First-principles data

Task: estimate the DFT-PBE result for In2AlNSb2 (C2/m).
Answer: E_form 0.16 eV per atom

Q: What does PBE+U give for the Gd-Co-Ga compound Gd2CoGa8 (P4/mmm)?
A: The E_form is -0.46 eV per atom.

Q: What does MACE-MPA-0 (machine-learned potential) give for the Co-Ni-Al compound Co2NiAl (P-6m2)?
A: The polycrystalline shear modulus in the Voigt-Reuss-Hill approximation is 79.82 GPa, the modulus of elasticity (Hill average) is 207.8 GPa, the elastic stiffness constant C11 is 270.4 GPa, the elastic stiffness constant C12 is 126.9 GPa, the elastic stiffness constant C13 is 106.2 GPa and the elastic stiffness constant C33 is 357.8 GPa.

Task: estimate the AM05 result for the Ni-Pd-Zn compound NiPd2Zn (P4/mmm) (remark: doubtful).
Answer: maximum site-projected spin moment 0.201 μ_B

Task: estimate the PBE+rVV10L result for the Ru-Co compound Ru3Co (Imm2) (-1.5% axial strain in the [010] direction).
Answer: magnetization M 0.17 μB per atom

Task: estimate the DFT-PBEsol result for LiBiZr2Se6 (Pmm2).
Answer: computed band gap 0.32 eV

Q: What does WC give for Al4P3As (R3m) (+1% uniaxial strain along [11-20])?
A: The CBM effective mass is 0.33 m_0.

Task: estimate the HSEsol result for cubic K3Sb (Fm-3m) (at 1.5 GPa).
Answer: computed min. direct gap 1.876 eV
Measurements on K3Sb (cubic, Fm-3m) find a band gap of 1.4 eV (p-type).